First-principles data

We ran DFT-r2SCAN on Al2FeMn (space group Pmmm, #47) and found that its interband part of Im ε(ω) at a photon energy of 3 eV is 17 and its interband part of Im ε(ω) at a photon energy of 5 eV is 9.9. We ran DFT-r2SCAN on ytterbium dicarbide (space group I4/mmm, #139) and found that its interband part of Im ε(ω) at a photon energy of 3 eV is 2.0 and its interband part of Im ε(ω) at a photon energy of 5 eV is 3.3. We ran DFT-r2SCAN on Rh9NbTa2 (space group P4/mmm, #123) and found that its interband part of Im ε(ω) at a photon energy of 3 eV is 41 and its interband part of Im ε(ω) at a photon energy of 5 eV is 9.8. We ran DFT-r2SCAN on spinel V2CuS4 and found that its interband part of Im ε(ω) at a photon energy of 3 eV is 9.2 and its interband part of Im ε(ω) at a photon energy of 5 eV is 7.5. When Au2YSb (space group I4/mmm, #139) is calculated with DFT-r2SCAN, the interband part of Im ε(ω) at a photon energy of 0.5 eV is 19, the interband part of Im ε(ω) at a photon energy of 0.75 eV is 22, the interband part of Im ε(ω) at a photon energy of 1 eV is 34, the interband part of Im ε(ω) at a photon energy of 1.25 eV is 30, the interband part of Im ε(ω) at a photon energy of 1.5 eV is 23 and the interband part of Im ε(ω) at a photon energy of 2 eV is 22. We ran DFT-r2SCAN on NiSrGe (space group C2/m, #12) and found that its interband part of Im ε(ω) at a photon energy of 3 eV is 7.4 and its interband part of Im ε(ω) at a photon energy of 5 eV is 5.1. We ran DFT-r2SCAN on AlAg3La2 (space group Fmmm, #69) and found that its interband part of Im ε(ω) at a photon energy of 0.5 eV is 81, its interband part of Im ε(ω) at a photon energy of 0.75 eV is 44, its interband part of Im ε(ω) at a photon energy of 1 eV is 35, its interband part of Im ε(ω) at a photon energy of 1.25 eV is 25, its interband part of Im ε(ω) at a photon energy of 1.5 eV is 22 and its interband part of Im ε(ω) at a photon energy of 2 eV is 12. When InTa4C2S (space group P-6m2, #187) is calculated with DFT-r2SCAN, the interband part of Im ε(ω) at a photon energy of 3 eV is 13 and the interband part of Im ε(ω) at a photon energy of 5 eV is 11. We ran DFT-r2SCAN on Ti4ZnC2Sb (space group P-6m2) and found that its interband part of Im ε(ω) at a photon energy of 0.5 eV is 97, its interband part of Im ε(ω) at a photon energy of 0.75 eV is 68, its interband part of Im ε(ω) at a photon energy of 1 eV is 36, its interband part of Im ε(ω) at a photon energy of 1.25 eV is 28, its interband part of Im ε(ω) at a photon energy of 1.5 eV is 22 and its interband part of Im ε(ω) at a photon energy of 2 eV is 14. When Pd8Sn2Sb (space group Immm) is calculated with DFT-r2SCAN, the interband part of Im ε(ω) at a photon energy of 0.5 eV is 78, the interband part of Im ε(ω) at a photon energy of 0.75 eV is 53, the interband part of Im ε(ω) at a photon energy of 1 eV is 42, the interband part of Im ε(ω) at a photon energy of 1.25 eV is 27, the interband part of Im ε(ω) at a photon energy of 1.5 eV is 20 and the interband part of Im ε(ω) at a photon energy of 2 eV is 17. We ran DFT-r2SCAN on AlZn4Cu2 (space group Cmmm, #65) and found that its interband part of Im ε(ω) at a photon energy of 0.5 eV is 38, its interband part of Im ε(ω) at a photon energy of 0.75 eV is 46, its interband part of Im ε(ω) at a photon energy of 1 eV is 46, its interband part of Im ε(ω) at a photon energy of 1.25 eV is 56, its interband part of Im ε(ω) at a photon energy of 1.5 eV is 51 and its interband part of Im ε(ω) at a photon energy of 2 eV is 33. We ran DFT-r2SCAN on Ga2BaGe2 (space group Cmcm, #63) and found that its interband part of Im ε(ω) at a photon energy of 3 eV is 22 and its interband part of Im ε(ω) at a photon energy of 5 eV is 6.9.